compound & symmetry & theory & calculated band gap [eV] \\
\hline
Ba2NbO3N & Immm & HSE & 1.3 \\
silver gold fluoride (Ag$_7$AuF$_{12}$) & Immm, no. 71 & HSE & 0.0 \\
Eu2RuH6 & Fm-3m & HSE & 1.8 \\
LaCu2Zn & Pnma & r²SCAN & 0.0 \\
strontium cobalt americium oxide (Sr$_3$Co$_2$AmO$_8$) & P1, no. 1 & r2SCAN+U & 0.0 \\
palladium ruthenium selenide (Pd$_2$RuSe$_2$) & Ibam, no. 72 & HSE & 0.0 \\
radium gadolinium silver sulfide (RaGdAgS$_3$) & C2/m, no. 12 & HSE & 2.0 \\
Ba$_2$CuI$_2$O$_2$ & I4/mmm, no. 139 & r2SCAN+rVV10 & 0.2 \\
Cs2LaNpS4 & P-3m1 & HSE & 1.4 \\
cobalt hafnium sulfide (CoHf$_4$S$_8$) & C2/m, no. 12 & HSE & 0.0 \\
barium palladium arsenide (Ba$_2$Pd$_5$As$_4$) & Fmmm, no. 69 & r²SCAN & 0.0 \\
radium yttrium tungsten oxide (Ra$_2$YWO$_6$) & R$\bar{3}$m, no. 166 & HSE & 0.9 \\
potassium thorium chloride (K$_2$ThCl$_8$) & C2/m, no. 12 & HSE & 4.4 \\
lithium yttrium neptunium selenide (Li$_3$Y$_2$NpSe$_6$) & C2/m, no. 12 & HSE & 1.7 \\
potassium cadmium zinc chloride (KCdZnCl$_5$) & C2/c, no. 15 & HSE & 4.9 \\
palladium tin silicide (Pd$_2$SnSi) & P2$_1$/m, no. 11 & HSE & 0.0 \\